First-principles data

Compound	Symmetry	Case	Method	Result
aluminum thiophosphate	#82	H interstitial	the study of a defect (r²SCAN, against HSE06's band edges)	defect formation energy for a midgap Fermi level, minimized over the allowed atomic chemical potentials 1.38 eV
GeSi₃C₄	#186	B-for-C substitution	the study of a defect (r²SCAN+rVV10, against HSE06's band edges, with one trapped carrier's self-interaction removed)	defect formation energy for a midgap Fermi level, minimized over the allowed atomic chemical potentials 1.47 eV
RbNa₂Tl₄I₇	#139	H interstitial	the study of a defect (r²SCAN, against HSE06's band edges)	defect formation energy for a midgap Fermi level, minimized over the allowed atomic chemical potentials 1.99 eV; formation energy of H_i⁺ at the VBM 0.80 eV
LaIrO₃	#62	H interstitial	the study of a defect (r²SCAN, against HSE06's band edges)	defect formation energy for a midgap Fermi level, minimized over the allowed atomic chemical potentials 2.33 eV
LuZnAsO	#166	H interstitial	the study of a defect (r²SCAN, against HSE06's band edges)	defect formation energy for a midgap Fermi level, minimized over the allowed atomic chemical potentials 0.51 eV
CaMgSn2N4	R-3m	Al on Sn's site	the study of a defect (r²SCAN+rVV10, against HSE06's band edges, with one trapped carrier's self-interaction removed)	defect formation energy for a midgap Fermi level, minimized over the allowed atomic chemical potentials 1.14 eV
Sn₂GeO₆	#136	Sb-for-Sn substitution	the study of a defect (r²SCAN, against HSE06's band edges)	defect formation energy for a midgap Fermi level, minimized over the allowed atomic chemical potentials -1.30 eV
CaAgSCl	#62	Na-for-Ca substitution	the study of a defect (r²SCAN+rVV10, against HSE06's band edges)	defect formation energy for a midgap Fermi level, minimized over the allowed atomic chemical potentials -0.15 eV
half-Heusler TiIrSb	F-43m	interstitial H	the study of a defect (r²SCAN, against HSE06's band edges)	defect formation energy for a midgap Fermi level, minimized over the allowed atomic chemical potentials 1.71 eV
coesite (silica)	#15	F interstitial	the study of a defect (r²SCAN, against HSE06's band edges)	defect formation energy for a midgap Fermi level, minimized over the allowed atomic chemical potentials 1.41 eV; formation energy of interstitial F at mid-gap, referenced to elemental F -1.17 eV
trigonal lithium niobate	-	H interstitial	the study of a defect (r²SCAN, against HSE06's band edges, with one trapped carrier's self-interaction removed)	defect formation energy for a midgap Fermi level, minimized over the allowed atomic chemical potentials -0.10 eV
ZnInS₂Cl	#82	Li-for-Zn substitution	the study of a defect (r²SCAN, against HSE06's band edges, with one trapped carrier's self-interaction removed)	defect formation energy for a midgap Fermi level, minimized over the allowed atomic chemical potentials 0.55 eV
BaYAuTe3	Cmcm	interstitial H	the study of a defect (r²SCAN+rVV10, against HSE06's band edges)	defect formation energy for a midgap Fermi level, minimized over the allowed atomic chemical potentials 1.91 eV
Tm2BeO4	Pnma	interstitial H	the study of a defect (r²SCAN, against HSE06's band edges)	defect formation energy for a midgap Fermi level, minimized over the allowed atomic chemical potentials 0.81 eV
YAgSe₂	#62	As-for-Se substitution	the study of a defect (r²SCAN, against HSE06's band edges)	defect formation energy for a midgap Fermi level, minimized over the allowed atomic chemical potentials 0.95 eV
MgAu2HfO4	Pbcm	N on O's site	the study of a defect (r²SCAN, against HSE06's band edges)	defect formation energy for a midgap Fermi level, minimized over the allowed atomic chemical potentials 3.82 eV
indium monosulfide	#58	H interstitial	the study of a defect (r²SCAN, against HSE06's band edges)	defect formation energy for a midgap Fermi level, minimized over the allowed atomic chemical potentials 1.21 eV
Na2LiSb	F-43m	interstitial H	the study of a defect (r²SCAN+rVV10, against HSE06's band edges, with one trapped carrier's self-interaction removed)	defect formation energy for a midgap Fermi level, minimized over the allowed atomic chemical potentials 1.61 eV
Sc3O4F	Cmc21	interstitial H	the study of a defect (r²SCAN, against HSE06's band edges)	defect formation energy for a midgap Fermi level, minimized over the allowed atomic chemical potentials 0.75 eV
MgCdS₂	#122	N-for-S substitution	the study of a defect (r²SCAN, against HSE06's band edges)	defect formation energy for a midgap Fermi level, minimized over the allowed atomic chemical potentials 2.76 eV
CuSiAsS	#31	H interstitial	the study of a defect (r²SCAN, against HSE06's band edges)	defect formation energy for a midgap Fermi level, minimized over the allowed atomic chemical potentials 1.65 eV
CaLaAgHgO₄	#10	Na-for-Ca substitution	the study of a defect (r²SCAN, against HSE06's band edges)	defect formation energy for a midgap Fermi level, minimized over the allowed atomic chemical potentials 0.07 eV
GaCH₃Te	#149	Zn-for-Ga substitution	the study of a defect (r²SCAN+rVV10, against HSE06's band edges)	defect formation energy for a midgap Fermi level, minimized over the allowed atomic chemical potentials 0.57 eV
boron monoselenide	#194	H interstitial	the study of a defect (r²SCAN+rVV10, against HSE06's band edges)	defect formation energy for a midgap Fermi level, minimized over the allowed atomic chemical potentials 2.28 eV
WBSe₂S	#160	H interstitial	the study of a defect (r²SCAN+rVV10, against HSE06's band edges)	defect formation energy for a midgap Fermi level, minimized over the allowed atomic chemical potentials 1.63 eV
La2MgGeO6	R-3	interstitial Ru	the study of a defect (r²SCAN, against HSE06's band edges)	defect formation energy for a midgap Fermi level, minimized over the allowed atomic chemical potentials 6.29 eV; formation energy of interstitial Ru at mid-gap, referenced to elemental Ru 6.29 eV
Ti6Ga2O	Fm-3m	interstitial H	the study of a defect (r²SCAN, against HSE06's band edges)	defect formation energy for a midgap Fermi level, minimized over the allowed atomic chemical potentials -0.13 eV
Zn₃BeAlAsS₄	#1	P-for-S substitution	the study of a defect (r²SCAN, against HSE06's band edges, with one trapped carrier's self-interaction removed)	defect formation energy for a midgap Fermi level, minimized over the allowed atomic chemical potentials 0.24 eV
YCu₂ScTeSe₃	#156	H interstitial	the study of a defect (r²SCAN, against HSE06's band edges)	defect formation energy for a midgap Fermi level, minimized over the allowed atomic chemical potentials 1.01 eV
Li₂Cu₂SiTe₃Se	#62	H interstitial	the study of a defect (r²SCAN, against HSE06's band edges)	defect formation energy for a midgap Fermi level, minimized over the allowed atomic chemical potentials 1.40 eV
AgInSi₂O₆	#15	Al-for-Si substitution	the study of a defect (r²SCAN, against HSE06's band edges, with one trapped carrier's self-interaction removed)	defect formation energy for a midgap Fermi level, minimized over the allowed atomic chemical potentials 0.26 eV
Sr₆ScAl(BO₃)₆	#148	Cu interstitial	the study of a defect (r²SCAN, against HSE06's band edges)	defect formation energy for a midgap Fermi level, minimized over the allowed atomic chemical potentials 3.53 eV; formation energy of interstitial Cu at mid-gap, referenced to elemental Cu 3.53 eV